Calculated properties

crystal & system & theory & remark & result \\
\hline
perovskite (SrTiO$_{3}$)_8 containing 6 substitutional Hf at Ti positions & one SQS supercell relaxed to zero stress, P21 symmetry, a$_{pc}$ ≤ b$_{pc}$ ≤ c$_{pc}$, monodomain, fixed-strain response at T = 0 K & PBEsol & the same calculation in r2SCAN+rVV10 missed its lab check; the cell is polar, so this may be a frozen ferroelectric's response; omits the quantum motion that keeps real SrTiO3 non-polar & orientationally averaged static dielectric constant 41.5; ε$_{s}$ along a 48.6; b-axis static dielectric constant 44.0; static relative permittivity along the c axis 32.0 \\
tetragonal (P42/nmc) ZrO$_{2}$ co-doped with Gd on 12.5% and Ge on 6.25% of the cation sites, with compensating vacancies on 3.12% of the O sites & zero external stress, random alloy modelled by one Zr$_{26}$Gd$_{4}$Ge$_{2}$O$_{62}$ SQS & PBEsol & the same calculation in r2SCAN+rVV10 missed its lab check; the tetragonal cell is distorted, and is tetragonal only on average & average clamped static dielectric constant 33.0; minimum principal static dielectric constant (clamped, constant strain) 27.9; middle eigenvalue of the static dielectric tensor at fixed strain 31.9; maximum principal value of the clamped static dielectric tensor (constant strain) 39.3 \\
tetragonal (P42/nmc) HfO2 with Yb on 6.25% of the cation sites and compensating vacancies on 1.56% of the O sites & stress-free, one quasi-random Hf30Yb2O63 cell & HSE06 & the same calculation in r2SCAN+rVV10 missed its lab check; the tetragonal cell is distorted, and is tetragonal only on average; functionals disagree widely & average clamped static dielectric constant 35.4; minimum principal static dielectric constant (clamped, constant strain) 20.3; middle eigenvalue of the static dielectric tensor at fixed strain 37.3; maximum principal value of the clamped static dielectric tensor (constant strain) 48.6 \\
Al-doped, O-deficient tetragonal ZrO$_{2}$ (P42/nmc) with Al on 6.25% of cation sites and compensating vacancies on 1.56% of O sites & 0% biaxial strain relative to the polar phase's (111) plane, lowest-energy orientation for this phase, one Zr$_{30}$Al$_{2}$O$_{63}$ SQS cell & r²SCAN & the same calculation in r2SCAN+rVV10 missed its lab check & average clamped static dielectric constant 45.6; static permittivity normal to the film at fixed strain, with its fourfold axis at about 55° to the film's normal 34.1; minimum principal static dielectric constant (clamped, constant strain) 18.8; middle eigenvalue of the static dielectric tensor at fixed strain 42.1; maximum principal value of the clamped static dielectric tensor (constant strain) 75.7 \\
polar orthorhombic (Pca21) ZrO2 with Y on 6.25% of the cation sites and compensating vacancies on 1.56% of the O sites & (111) film at 0% biaxial strain, one quasi-random Zr30Y2O63 cell & r²SCAN & not checked against measurements & average clamped static dielectric constant 26.1; low-frequency dielectric constant along the growth direction at constant strain 25.8; mean high-frequency relative permittivity 4.94; clamped static relative permittivity along a (long axis) 21.7; ε$_{22}$^S (static) 27.5; static dielectric constant parallel to the polarization axis c at constant strain 29.1 \\
polar Pca2₁ HfO$_{2}$ containing Sc on 6.25% of cation sites together with compensating O-site vacancies on 1.56% of O sites & zero external stress, random alloy modelled by one Hf$_{30}$Sc$_{2}$O$_{63}$ SQS & LDA & - & average clamped static dielectric constant 21.0; clamped static relative permittivity along a (long axis) 18.8; ε$_{22}$^S (static) 22.7; static dielectric constant parallel to the polarization axis c at constant strain 21.4 \\
a (110) superlattice of rutile TiO2 and HfO2 & 3 and 1 cation planes in turn, stress-free, space group Pm, the ideal rutile cell's axes a ≤ b, single domain at 0 K and fixed strain & LDA & the same calculation in r2SCAN+rVV10 missed its lab check; the rutile cell can't hold a distortion that may lower it; the cell is polar, so this may be a frozen ferroelectric's response; its symmetry isn't settled; undoped rutile TiO2 comes out much too soft & orientationally averaged static dielectric constant 146; cross-plane static dielectric constant κ 98.6; ε$_{s}$ along a 71.9; b-axis static dielectric constant 71.9; static relative permittivity along the c axis 295 \\
tetragonal (P42/nmc) Hf0.5Zr0.5O2 with Gd on 12.5% of the cation sites and compensating vacancies on 3.12% of the O sites & clamped to the polar phase's (001) plane at 0% biaxial strain, in its own lowest orientation, one quasi-random Hf14Zr14Gd4O62 cell & r2SCAN+rVV10 & this method missed its lab check; the tetragonal cell is distorted, and is tetragonal only on average & average clamped static dielectric constant 31.3; static permittivity normal to the film at fixed strain, with its fourfold axis in the film's plane 30.9; minimum principal static dielectric constant (clamped, constant strain) 26.7; middle eigenvalue of the static dielectric tensor at fixed strain 30.3; maximum principal value of the clamped static dielectric tensor (constant strain) 36.9 \\
tetragonal (P42/nmc) Hf$_{0.5}$Zr$_{0.5}$O$_{2}$ co-doped with Y on 6.25% and Ce on 3.12% of the cation sites, with compensating vacancies on 1.56% of the O sites & zero external stress, random alloy modelled by one Zr$_{15}$Hf$_{14}$Y$_{2}$CeO$_{63}$ SQS & r²SCAN & the same calculation in r2SCAN+rVV10 missed its lab check; the tetragonal cell is distorted, and is tetragonal only on average & average clamped static dielectric constant 50.3; minimum principal static dielectric constant (clamped, constant strain) 21.8; middle eigenvalue of the static dielectric tensor at fixed strain 50.6; maximum principal value of the clamped static dielectric tensor (constant strain) 78.5 \\
monoclinic (P21/c) ZrO2 with Lu on 12.5% of the cation sites and Ta on 12.5% of the cation sites & stress-free, one quasi-random Zr24Lu4Ta4O64 cell & PBEsol & - & average clamped static dielectric constant 20.9; minimum principal static dielectric constant (clamped, constant strain) 16.9; middle eigenvalue of the static dielectric tensor at fixed strain 21.9; maximum principal value of the clamped static dielectric tensor (constant strain) 24.0 \\
polar o-HfO$_{2}$ co-doped on the cation sublattice with Sc (6.25%) and W (3.12%) & zero external stress, random alloy modelled by one Hf$_{29}$Sc$_{2}$WO$_{64}$ SQS & PBEsol & - & average clamped static dielectric constant 23.1; clamped static relative permittivity along a (long axis) 20.4; ε$_{22}$^S (static) 25.6; static dielectric constant parallel to the polarization axis c at constant strain 23.4 \\
tetragonal (P42/nmc) Hf0.5Zr0.5O2 with Si on 6.25% of the cation sites & clamped to the polar phase's (111) plane at -1% biaxial strain, in its own lowest orientation, one quasi-random Hf15Zr15Si2O64 cell & LDA & the same calculation in r2SCAN+rVV10 missed its lab check; the tetragonal cell is distorted, and is tetragonal only on average & average clamped static dielectric constant 36.6; static permittivity normal to the film at fixed strain, with its fourfold axis at about 55° to the film's normal 43.1; minimum principal static dielectric constant (clamped, constant strain) 20.1; middle eigenvalue of the static dielectric tensor at fixed strain 35.6; maximum principal value of the clamped static dielectric tensor (constant strain) 54.0 \\
monoclinic (P21/c) Hf0.5Zr0.5O2 with uncompensated vacancies on 1.56% of the O sites & clamped to the polar phase's (001) plane at +2% biaxial strain, in its own lowest orientation, one quasi-random Hf16Zr16O63 cell & PBEsol & not checked against measurements & average clamped static dielectric constant 19.2; low-frequency clamped dielectric constant normal to the film, long and twofold axes in-plane 22.2; mean high-frequency relative permittivity 5.30; minimum principal static dielectric constant (clamped, constant strain) 16.1; middle eigenvalue of the static dielectric tensor at fixed strain 19.4; maximum principal value of the clamped static dielectric tensor (constant strain) 22.2 \\
Sr$_{4}$Ti$_{3}$O$_{10}$ in the Ruddlesden-Popper structure with aluminum and niobium dopants on titanium sites (1 Al and 1 Nb in 2 formula units) & lowest arrangement found, stress-free, space group C2/m, the ideal Ruddlesden-Popper cell's axes a ≤ b, single domain at 0 K and fixed strain & LDA & the same calculation in r2SCAN+rVV10 missed its lab check; its symmetry isn't settled & orientationally averaged static dielectric constant 57.5; ε$_{s}$ along a 73.2; b-axis static dielectric constant 73.5; static relative permittivity along the c axis 25.7 \\
rutile TiO$_{2}$ supercell (8 formula units) containing 1 oxygen vacancy and 2 Al substituting for Ti & film orientation: (001), biaxial strain: -1%, space group: Cm, configuration: lowest in energy found, axes: ideal rutile with a ≤ b, conditions: single domain, 0 K, fixed strain & LDA & the same calculation in r2SCAN+rVV10 missed its lab check; undoped rutile TiO2 comes out much too soft & orientationally averaged static dielectric constant 43.6; static ε$_{r}$ perpendicular to the film surface 64.5; ε$_{s}$ along a 33.1; b-axis static dielectric constant 33.1; static relative permittivity along the c axis 64.5 \\
(N, H) co-doped anatase TiO$_{2}$ (1 N_O + 1 H_i in 16 f.u.) & lowest arrangement found, stress-free, space group Pm, the ideal anatase cell's axes a ≤ b, single domain at 0 K and fixed strain & r2SCAN+rVV10 with PBEsol's Born charges and ε∞ & this method missed its lab check & orientationally averaged static dielectric constant 47.3; ε$_{s}$ along a 55.0; b-axis static dielectric constant 59.0; static relative permittivity along the c axis 27.8 \\